DFT results

crystal; space group; functional; remark; result
NbNiRhCu; I-4m2; r²SCAN; metallic, and in good metals electrons carry most of the heat; "K/μ 2.78; longitudinal speed of sound 5.80 km s⁻¹; transverse sound velocity 2.86 km s⁻¹; vm 3.21 km s⁻¹; Debye temperature 403 K; minimum lattice thermal conductivity κ_min 1.1 W/(m K)"
Co4NiPt; Pmmm; r²SCAN; -; "shortest Co–Ni distance 2.41 Å; first-neighbor distance r(Co–Co) 2.46 Å; first-neighbor distance r(Pt–Pt) 2.58 Å"
orthorhombic F3Sr; Cmcm; r²SCAN shifted to the HSE06 gap; -; "optical absorption edge at 1 μm⁻¹ (direct transitions only) 3.34 eV; theoretical E_onset − Eg 0.00 eV; optical absorption edge at 10 μm⁻¹ (direct transitions only) 3.34 eV; optical absorption coefficient for vertical transitions at a wavelength of 589 nm 0.00 per μm; ideal solar cell efficiency η (thickness L = 0.5 μm, direct absorption) 2.1 %"
tetragonal In3NiSc4; P4/mmm; r²SCAN; -; formation energy per atom -0.53 eV per atom
monoclinic Au3Bi2In2; C2/m; r²SCAN+rVV10; -; bulk resistivity times mean free path along the axis where the product is largest 23.5 ×10⁻¹⁶ Ω m²
La2Bi2OS4F; P-4m2; r²SCAN; -; formation energy per atom -2.03 eV per atom
Y4Mg3Pd; P4/mmm; r²SCAN; -; "Y 4d PDOS per atom integrated over occupied states 2.3; DOS-weighted average of E − EF over occupied Y 4d states -1.31 eV; Pd 4d PDOS per atom integrated over occupied states 9.3; DOS-weighted average of E − EF over occupied Pd 4d states -3.28 eV"
triclinic HgO8RhS2; P-1; r²SCAN; -; "energy above hull (E_hull) 77 meV/atom; cohesive energy per atom 3.96 eV per atom; ρ_calc 5.07 g cm⁻³; heat of formation with spin-orbit effects included -1.072 eV per atom"